Computed values

## Sb1 Sn1 in No. 123
PW91 results
formation energy: 0.04 eV/atom

## Mn3Sn in P63/mmc, (0001) surface, 4.3 Å film
r²SCAN results
density of states within about 0.2 eV of the Fermi level: 0.795 states/eV per atom
spin polarisation near the Fermi level: -48.75 %
largest spin moment on one atom: 3.773 μB

## Mo3 Se8 Ta1, sheet
r²SCAN+rVV10 results
density of states within about 0.4 eV of the Fermi level: 0.320 states/eV per atom

## Al3 Pd3 Sc2 in No. 115
r²SCAN results
density of states within about 0.4 eV of the Fermi level: 0.646 states/eV per atom